Calculated properties

Calculations on NaCu₂H₃S₂O₁₀ (C2/m, no. 12) with r2SCAN yield a V/N of 10 Å^3/atom.